Calculated properties

Ta3MoSe5S3, sheet by PBE (remark: doubtful: it includes the strain energy of another functional's geometry) => energy of mixing from Mo4Se5S3 and Ta4Se5S3 as such sheets 4.732 meV/atom
Ta2Mo2Se5S3, sheet by PBE (remark: doubtful: it includes the strain energy of another functional's geometry) => energy of mixing from Mo4Se5S3 and Ta4Se5S3 as such sheets 8.926 meV/atom